Task: estimate the r2SCAN+rVV10 result for triclinic Sn₂Co₄YGeSb₉ [P1].
Answer: magnetization M 0.00 μB per atom